Task: estimate the HSE06-D3(BJ)//r2SCAN+rVV10 result for the reaction Al* + F* + C2H6(g) → Al(C2H5)* + HF(g) at a top Al atom (originally bonded to 6 F) on (01-12) surface of α-AlF3 at its hexacoordinate site (surface area of 1.92 nm² per cell) (remark: not checked against measurements).
Answer: ΔE_uptake of the ligand 2.03 eV

Task: estimate the RPBE//r2SCAN+rVV10 result for the reaction Sn* + F* + Hacnac(g) → Sn(acnac)* + HF(g) (acnac = 4-iminopent-2-en-2-olate) at a top Sn atom (originally bonded to 5 O and 1 F) on fluorinated (110) face of rutile-phase SnO2 carrying 9.3 fluorine atoms per square nanometer (surface area of 1.29 nm² per cell) (remark: not checked against measurements; a state may be metastable; sensitive to the slab's thickness).
Answer: ΔE_uptake of the ligand 1.19 eV

Task: estimate the RPBE//r2SCAN+rVV10 result for the reaction Hf(C2H5)* + F* + Zn(C2H5)2(g) → Hf(C2H5)2* + ZnF(C2H5)(g) at a top Hf atom (originally bonded to 6 F) on HfOF2 in the amorphous phase (surface area of 1.39 nm² per cell) (remark: not checked against measurements; a state may be metastable; one site of one small amorphous model).
Answer: ΔE_uptake of the ligand 1.93 eV

Q: What does RPBE//r2SCAN+rVV10 give for the reaction AlCl3(CO)* + CO(g) → AlCl3(CO)2* at a top Al atom (originally bonded to 3 O) on clean amorphous Al2O3 surface (surface area of 1.11 nm² per cell) (remark: not checked against measurements; a state may be metastable; one patch of a glass that a learned potential made)?
A: The ΔE_uptake of the ligand is 0.27 eV.